{"compound": "NbPS", "space_group": "Immm, orthorhombic", "system": "(001) surface plane, 11.9 Å thick", "method": "GGA-PBEsol", "work function Φ [eV]": 5.1}
{"compound": "LaYO3", "space_group": "P21/m", "system": "(010) surface, 5.6 Å film", "method": "GGA-PBEsol", "E_vac − E_VBM [eV]": 3.9}